[DFT (r2SCAN)] Cu₄Cd₂HfSnS₈ [#38], +1.6% uniaxial strain along [100], other dimensions held: energy relative to the unstrained cell = 1.719 meV/atom, uniaxial stress, positive in tension = 1.801 GPa
[DFT (r2SCAN)] V₂Os [#164]: energy of formation = -0.4 eV/atom
[MACE-MPA-0 (machine-learned potential)] ZrNbFe2P2 [Pmn21], +3% shear strain between [001] and [010]: energy relative to the unstrained cell = 4.883 meV/atom, shear stress = 3.896 GPa
[rev-vdW-DF2] In2Ga2Se3Te3 [P2/m]: volume = 27 Å³/atom